Calculated properties

At the ωB97X-D3(BJ) level, the gas-phase ligand exchange Pt(CH₃)₂(cod) + Zn(C₂H₅)₂ ⟶ Pt(C₂H₅)(CH₃)(cod) + Zn(C₂H₅)(CH₃) (cod: 1,5-cyclooctadiene) shows an internuclear separation of the reacting Pt–C bond in the first reactant of 2.06 Å, a Pt-C Mayer BO (reacting bond, reactant 1) of 0.93, a q_Hirshfeld(Pt) in the first reactant of 0.36 e, a length of the reacting Zn–C bond in the second reactant of 1.96 Å, a MBO of the reacting Zn–C bond in reactant 2 of 0.97 and a Hirshfeld charge of the zinc atom in the second reactant of 0.48 e. According to ωB97X-D3(BJ), the transition state of the gas-phase ligand exchange Pt(CH3)2(cod) + SiH2I2 → Pt(CH3)(cod)I + SiH2ICH3 (singlet path, step 2 of 2; cod: 1,5-cyclooctadiene) has a Pt-C internuclear distance for the bond broken in going from reactants to products of 2.39 Å, a Mayer bond order of the reaction's scissile Pt–C bond of 0.35, a Si-I internuclear distance for the bond broken in going from reactants to products of 3.45 Å, a Mayer bond order of the reaction's scissile Si–I bond of 0.04, a Pt–I distance (bond formed in the reaction) of 2.68 Å and a MBO of the Pt–I bond that forms in the reaction of 0.79.